When a (100)-oriented surface of Mo6 Nb2 W1 (#12) (d_slab = 12.1 Å) is calculated with r2SCAN, the electronic DOS in a window of about ±0.2 eV centered on the Fermi energy is 0.637 states/eV per atom.
When Co2 Cu3 Zr3 (#189) is calculated with LDA, the electronic DOS in a window of about ±0.2 eV centered on the Fermi energy is 0.953 states/eV per atom.
We ran PBEsol on a (001)-oriented surface of In1 Ir1 O4 (#13) (d_slab = 10.6 Å) and found that its electronic DOS in a window of about ±0.2 eV centered on the Fermi energy is 0.713 states/eV per atom.
We ran r2SCAN on a (112̄0)-oriented surface of Ag1 Ba1 Si1 (#194) (d_slab = 8.7 Å) and found that its electronic DOS in a window of about ±0.2 eV centered on the Fermi energy is 0.904 states/eV per atom.
We ran PBEsol on a (110)-cut slab of As1 Mn2 (approximately 8 Å thick) (remark: doubtful) and found that its electronic DOS in a window of about ±0.2 eV centered on the Fermi energy is 0.703 states/eV per atom, its spin polarization P close to the Fermi level is 42.46 % and its highest spin magnetic moment among all atomic sites is 2.837 μ_B.
We ran r2SCAN on a (112̄0)-oriented surface of Hf1 S2 Sn1 (#166) (d_slab = 13.9 Å) and found that its electronic DOS in a window of about ±0.2 eV centered on the Fermi energy is 0.461 states/eV per atom.
We ran HSE06 on the (10-10) surface of WNi2 (P6/mmm) (10.5 Å film) and found that its electronic DOS in a window of about ±0.2 eV centered on the Fermi energy is 0.695 states/eV per atom.
We ran r2SCAN on a (100)-oriented surface of Cu1 Rh1 Si2 Zr1 (#119) (d_slab = 3.7 Å) and found that its electronic DOS in a window of about ±0.2 eV centered on the Fermi energy is 0.607 states/eV per atom.
We ran HSE12 on a (010)-oriented surface of Cu2 Ni1 Sn4 (#12) (d_slab = 4.1 Å) and found that its electronic DOS in a window of about ±0.2 eV centered on the Fermi energy is 0.329 states/eV per atom.
We ran r²SCAN+SOC on CaYPt2 (P4/mmm) and found that its electronic DOS in a window of about ±0.2 eV centered on the Fermi energy is 0.406 states/eV per atom and its average electron speed at the Fermi level is 7.692 10⁵ m/s.
When Au1 Cu1 (#141) is calculated with r2SCAN, the electronic DOS in a window of about ±0.2 eV centered on the Fermi energy is 0.271 states/eV per atom and the average electron speed at the Fermi level is 11.80 10⁵ m/s.
We ran PBEsol on the (11-20) surface of CoAg2Cu (R3m) (8.1 Å film) and found that its electronic DOS in a window of about ±0.2 eV centered on the Fermi energy is 0.704 states/eV per atom, its spin polarization P close to the Fermi level is -53.18 % and its highest spin magnetic moment among all atomic sites is 1.814 μ_B.